First-principles data

We ran r2SCAN+rVV10 on IrSeBr (P3m1) and found that its hole effective mass in the ab plane is 0.94 m_0 and its c-axis hole effective mass is 1.3 m_0. We ran r²SCAN on K3O(NO2) (I4cm) and found that its energy above the convex hull is 22 meV atom⁻¹, its cohesion energy is 3.34 eV atom⁻¹ and its density is 2.24 g cm⁻³. When Cu4MgCa2Si3 (P-4m2) is calculated with r²SCAN, the atomic volume is 17 Å³ per atom. We ran r2SCAN+rVV10 on PuAc2Tl3Se6 (C2/m) and found that its mean atoms-in-molecules (AIM) charge on Tl is 0.55 e, its mean atoms-in-molecules (AIM) charge on Ac is 1.98 e, its mean atoms-in-molecules (AIM) charge on Pu is 1.73 e and its mean atoms-in-molecules (AIM) charge on Se is -1.23 e. We ran r²SCAN on Rh4TiY2P3 (P-4m2) and found that its P 3p electron count per atom (filled states) is 3.6 and its mean energy of the filled phosphorus 3p states measured from the Fermi level is -4.74 eV. When AuAg2Mg3Sc2 (P-4m2) is calculated with r²SCAN, the optical reflectivity R at 450 nm is 46 %, the optical reflectivity R at 550 nm is 50 %, the optical reflectivity R at 633 nm is 52 % and the optical reflectivity R at 650 nm is 53 %. When Be9Nb2Hf (R-3m) is calculated with r²SCAN, the ε2 at 3 eV excluding the intraband (Drude) term is 18 and the ε2 at 5 eV excluding the intraband (Drude) term is 7.7. When CoScBN (P4/nmm) is calculated with r²SCAN, the C11 is 346 GPa, the C12 is 168 GPa, the C13 is 145 GPa, the C33 is 448 GPa, the C44 is 129 GPa and the C66 is 155 GPa. We ran r²SCAN on HfIr6Zn5 (Cmmm) and found that its ε2 at 3 eV excluding the intraband (Drude) term is 14 and its ε2 at 5 eV excluding the intraband (Drude) term is 8.5. When In5Rh (Pmma) is calculated with r²SCAN, the N(EF) is 0.34 per eV per atom. When CuPt6Co5 (Cmmm) is calculated with r²SCAN, the μ_Cu is 0.07 Bohr magnetons. When NpK5O5 (C2) is calculated with r²SCAN, the magnetic moment is 0.0 Bohr magnetons per atom. We ran r²SCAN on Er3Cu4Ge4 (Immm) and found that its mean atoms-in-molecules (AIM) charge on Er is 1.59 e, its mean atoms-in-molecules (AIM) charge on Cu is -0.24 e and its mean atoms-in-molecules (AIM) charge on Ge is -0.95 e. When Cs2NaCrI6 (P-3m1) is calculated with r2SCAN+U+rVV10, the calculated direct gap Eg^dir is 1.36 eV and the calculated electronic band gap Eg with SOC included is 1.17 eV. We ran r²SCAN on Sn4P3O12 (P6_3) and found that its Sn 5s electron count per atom (filled states) is 1.6, its barycentre of the filled part of the Sn 5s band referenced to the valence band edge Ev is -3.55 eV, its Sn 5p electron count per atom (filled states) is 1.1, its barycentre of the filled part of the Sn 5p band referenced to the valence band edge Ev is -3.56 eV, its P 3p electron count per atom (filled states) is 1.0 and its barycentre of the filled part of the P 3p band referenced to the valence band edge Ev is -5.87 eV. When Ga2ZnCuBa (I-4m2) is calculated with r²SCAN, the zz component of the Ba electric-field-gradient tensor in its principal axis system is 0.66 ×10²¹ V/m², the asymmetry parameter of the electric field gradient at Ba is 0.00, the magnitude of e²qQ/h at the Ba site is 3.76 MHz, the position of the highest-frequency peak in the barium NQR spectrum is 1.88 MHz, the zz component of the Cu electric-field-gradient tensor in its principal axis system is 1.54 ×10²¹ V/m² and the asymmetry parameter of the electric field gradient at Cu is 0.00. When GaCu5Pt2 (Pbam) is calculated with r²SCAN, the calculated electronic band gap Eg with SOC included is 0.00 eV. When Ag5Pb2O6 (P-31m) is calculated with r²SCAN, the ρλ product along the least favorable axis is 78.4 ×10⁻¹⁶ Ω m². When PdNi3Y2As4 (P-4m2) is calculated with r²SCAN, the atomic volume is 17 Å³ per atom. We ran r²SCAN on Sc2GaSn (P21/m) and found that its enthalpy of formation is -0.7 eV atom⁻¹. When Y3CoPd (P21/m) is calculated with r²SCAN, the mean atoms-in-molecules (AIM) charge on Y is 1.34 e, the mean atoms-in-molecules (AIM) charge on Co is -1.52 e and the mean atoms-in-molecules (AIM) charge on Pd is -2.50 e. When Sr4GeBi (C2/c) is calculated with r²SCAN, the Bi 6p electron count per atom (filled states) is 4.9 and the mean energy of the filled bismuth 6p states measured from the Fermi level is -2.37 eV. We ran r²SCAN on AlZn4Au3Ba2 (P-4m2) and found that its ε2 at 3 eV excluding the intraband (Drude) term is 6.8 and its ε2 at 5 eV excluding the intraband (Drude) term is 6.2. We ran r²SCAN on Ca2Ag2In (P4/mbm) and found that its incompressibility is 45 GPa.